{"formula": "monoclinic HfO2", "sg": "P21/c", "case": "pair made of Si incorporated on the Hf sublattice and Sr incorporated on the Hf sublattice, charge -2, atom: O with 1 Si at 1.66 Å, 1 Hf at 2.08 Å and 1 Sr at 2.41 Å, 1.7 Å from the defect", "xc": "r²SCAN", "ground-state partial charge on oxygen from Bader analysis [e]": -1.50, "shift in the QTAIM atomic charge of O from its value in the defect-free crystal [e]": -0.21}
{"formula": "α-SiO2 (cristobalite) (101) functionalized with 4.9 NH2 groups per nm²", "case": "etch step (*O)2SiF2 + HF(g) + NH3(g) → (*O)SiF3 + *OH + NH3(g) (HF breaking the Si-O back bond, with NH3 as the proton's relay; once the site has reacted with 1 HF), computational cell spanning 1.63 nm² in the surface plane", "xc": "RPBE//r²SCAN+rVV10", "remark": "not checked against measurements; the surface is metastable, as it has a lower form", "energy of co-adsorption of both molecules prior to reaction (exothermic negative) [eV]": -0.48, "energy of the separated products relative to the separated reactants for the best site found [eV]": -0.27}